DFT results

tetragonal (P42/nmc) ZrO2 with Ga on 6.25% of the cation sites and compensating vacancies on 1.56% of the O sites, clamped to the polar phase's (001) plane at -2% biaxial strain, in its own lowest orientation, one quasi-random Zr30Ga2O63 cell by DFT (PBEsol) (remark: the same calculation in r2SCAN+rVV10 missed its lab check) → energy relative to the polar orthorhombic Pca2_1 film -14.0 meV per formula unit
ZrN [Fm-3m], Br migration by the interstitial mechanism, at rest Br takes a site of N and pushes that atom out, at the highest saddle for diffusion in three dimensions, Br next to 4 N and 4 Zr, host N displaced off the lattice sites by DFT (r2SCAN) → energy ħω of the lower of the two Br modes transverse to the diffusion path (frozen lattice) 42 meV, energy ħω of the higher of the two Br modes transverse to the diffusion path (frozen lattice) 42 meV
bilayer MoSSe along the AbA BcB → AbA CaC sliding path (bottom layer S-Mo-Se, top layer Se-Mo-S, read upward), ε_biaxial = -2%, registry given bottom first, anions in caps by optB86b-vdW (remark: not checked against measurements) → lattice parameter fixed to that of the isolated monolayer at the same strain 3.161 angstrom, change in electrostatic potential difference across the slab (vacuum above minus vacuum below) 59.2 mV, 2D switchable OOP polarization (half the absolute change in dipole moment per area) 0.262 pC/m, 2D elastic stiffness constant C11 of the monolayer 147.8 N/m, 2D elastic stiffness constant C12 of the monolayer 31.8 N/m
LuSi [Cmcm], antisite disorder, long-range order parameter 0.75, where 1 is ordered and 0 random by r2SCAN on PBEsol geometries (remark: the lattice partly rebuilt itself on relaxing; a cell changed shape, which a film might not allow; not fully relaxed) → rough proportion of the projected density of states (PDOS) at the Fermi energy due to lutetium 86 %, rough proportion of the projected density of states (PDOS) at the Fermi energy due to silicon 14 %
Ta(110)/w-Ga₀.₆₇Sc₀.₃₃N(0001)/Ta(110) capacitor in short circuit, film 8 cation planes thick with zigzag-chain ordering of the minority cation, bcc Ta electrode strained to the film's in-plane lattice, monodomain by PBEsol on r2SCAN+rVV10 geometries (remark: the same calculation in HSE06 missed its lab check; the electrode is strained by up to 6.4%; an interface reacted; rough, as the potential in the film isn't linear) → n-type Schottky barrier with polarisation pointing away from the interface 1.03 eV, EC − EF at the interface that the polarisation points towards 0.92 eV, hole Schottky barrier height with polarization pointing away from the interface 1.96 eV, p-type Schottky barrier with polarisation pointing towards the interface 2.07 eV
NH₂/NH-terminated β-Si₃N₄(0001) (6.0 NH₂ nm⁻², 6.0 NH nm⁻²), band of the bend of CH bonded to two C and Ru (mixed with the C-C stretch of CH bonded to two C and Ru; the highest in wavenumber of 7 such; 2 modes per cell) at the reacting site after the step Ru(chd)(CO)3 → Ru(chd)(CO)2* + CO (chd = 1,3-cyclohexadiene), A_cell = 1.5 nm² by rev-vdW-DF2 (remark: such values missed their lab check in r2SCAN+rVV10; the product may have lower forms) → intensity-weighted centroid of the harmonic frequencies 1399 cm⁻¹
one Sc atom on free-standing monolayer 1H-MoSe2 with two Se vacancies, one in each face and as close as they can be, where it lands, in a periodic sheet of 79 atoms by r2SCAN+rVV10 → HOMO energy relative to the vacuum level on the atom's side -4.79 eV, LUMO energy relative to the vacuum level on the atom's side -4.09 eV
wurtzite GaN [P63mc], Sn on Ga's site next to a vacancy of N, in its lowest form at each charge by DD-r2SCAN (remark: not checked against measurements) → minimum principal component of the elastic dipole tensor for q = 0 (positive = expansive) -2.1 eV, intermediate eigenvalue of the elastic dipole tensor in charge state 0 (positive for lattice expansion) 2.0 eV, largest principal value of the elastic dipole tensor in charge state 0 (positive for lattice expansion) 16.2 eV
AlSb [F-43m], in shear on (111) along [11-2], other stresses relaxed by DFT (r2SCAN) → shear stress (true) at 42% applied shear strain 4.33 GPa, shear stress (true) at 45.5% applied shear strain 4.18 GPa
TiAl₃ (titanium trialuminide) [I4/mmm, No. 139], Cr diffusion via vacancies, initial configuration Cr on Al site plus V(Al), ground-state pair has Cr shifted to the Ti site by PBEsol on r2SCAN geometries (remark: the same calculation in r2SCAN missed its lab check; an upper bound) → activation energy of diffusion at a fixed vacancy concentration 0.68 eV
β-gallium sesquioxide, complex of Ga-site Fe and interstitial H (Fe_Ga–Hᵢ), ground-state configuration in each charge state by DFT (r2SCAN) (remark: not checked against measurements) → Ω_rel at q = 0 6.1 Å^3
hydroxylated m-ZrO₂(1̄11) at a bridging OH coverage of 4.5 nm⁻², N atom (in C4H12N2Zr; bonded to 2 C and Zr, and to Zr of the surface) of the adsorbed product of the step O-H* + O-Zr(NMe2)3* → (O)2Zr(NMe2)2* + HNMe2 (earlier: Zr(NMe2)4 binds at O-H and loses NMe2 as HNMe2), coverage 0.75 × 10¹⁴ cm⁻² by HSE06 ΔSCF on r2SCAN+rVV10 geometries (remark: its lab check passed, but had no case like this; the product may have lower forms) → N 1s binding energy (referenced to the vacuum level of the adsorbate-free surface, calibrated to one measured line) 402.61 eV